Calculated properties

r2SCAN+rVV10//rev-vdW-DF2 predicts that cyclo[CH(SiCl)CHCHCHCH] adsorbed on Si/Ti-terminated Ti5Si3(0001) (remark: the same calculation in rev-vdW-DF2 missed its lab check; run without spin, with rev-vdW-DF2's change with spin added; the program warned about an electronic state; some starts fell apart, so it may be short-lived) has a ΔEf [HCl(g)/SiH4(g)/CH4(g)/H2(g) reference] of 3.57 eV.
DD-PBE0 on HSE06 geometries gives S on O's site next to Sn on Si's site in alpha-quartz SiO2 (P3221) (charge -1, spin 1/2, about C1 symmetry, nucleus: Sn with 3 O at 1.98 to 2.01 Å and 1 S at 2.49 Å, part of the defect and with the most spin) a site spin magnetisation (Voronoi-cell integration) of 0.412 electrons.
RPBE ΔSCF on r2SCAN+rVV10 geometries gives a surface Ta atom (bonded to H and 10 Ta, and to Si of the adsorbate; 0.1 Å above the adsorbate-free surface's top heavy atom) beside the adsorbed product of the step SiH2Cl* → SiH2* + Cl* (earlier: SiH2Cl2 dissociates at its bond to Cl) on pristine Ta(110) (areal coverage of 0.81 per square nanometer) (remark: its lab check passed, but had no case like this; the product may have lower forms) a BE(Ta 4f7/2) relative to the Fermi edge with single-line experimental calibration of 21.94 eV and a Ta 4f7/2 relative binding energy (substrate line set to zero) of 0.37 eV.
PBEsol on r2SCAN geometries predicts that Ni substituting for Al in Al1 Os1 (No. 221) (remark: not checked against measurements) has a Ni impurity formation energy, referenced to bulk Ni and bulk Al of 1.39 eV.
LAK on r2SCAN geometries predicts that a Ga atom (bonded to 4 O; 3.98 Å from the defect) at an O vacancy (charge 0; the missing O was bonded to 3 Ga; nearest metals Ga at 1.6 Å, Ga at 1.8 Å, Ga at 2.1 Å, Ga at 3.1 Å and Ga at 3.3 Å) in Ga2O3 (amorphous) (remark: such values missed their lab check; a learned potential made the glass) has a gallium-71 quadrupolar coupling C_Q of -17.0 MHz.
r2SCAN meta-GGA gives an O atom (bonded to 4 In at 2.10 to 2.46 Å) in amorphous In-Zn-O with In:Zn = 5:1 (quenched structure 6, no defects) (remark: such values missed their lab check; a learned potential made the glass) a ¹⁷O QCC (C_Q) of 4.00 MHz and an electric field gradient asymmetry parameter of 0.59.
rev-vdW-DF2 gives the band of the bend of OH bonded to two Hf (the 3rd highest in wavenumber of 6 such; one mode per cell) at the reacting site before the step O-H* + O-HfCl3* → (O)2HfCl2* + HCl (earlier: HfCl4 binds at O-H and loses Cl as HCl) on amorphous HfO2 with 6.7 OH per nm² (1.2 nm² cell) (remark: such values missed their lab check in r2SCAN+rVV10; one small patch, and a learned potential made the glass) a vibrational frequency in the harmonic approximation of 863 cm⁻¹.
PBE0-D3(BJ) on a saddle from the learned potential OrbMol-v2 gives the gas-phase oxidative addition MoI4 + N2H4 → Mo(NH2)2I4 (remark: not checked against measurements; DFT didn't confirm this saddle) a TS electronic energy relative to the isolated reactants (singlet surface, step 2 of 2) of 66.4 kJ/mol.